First-principles data

r2SCAN+rVV10 gives the reaction Si-Si + HCl → Si-Cl + H-Si of one molecule with one Si-Si bond in amorphous hydrogenated silicon with 10 at.% hydrogen content (simulated as H12Si108) (at one 2.29 Å bond picked for a low transition state, with the attacked Si bonded to 4 Si, and the leaving Si to 4 Si at angles of 62°, 111° and 138° to the bond, in the product) (remark: a learned potential made the glass; other bonds change too; the attacked bond doesn't fully break) a Si(attacked)–Si(leaving) distance of 2.69 Å, a separation between the Si under attack and the incoming molecule's Cl of 2.14 Å, a d(Cl_molecule–H_transferred) of 2.49 Å and a Si(leaving)–H(transferred) distance of 1.62 Å.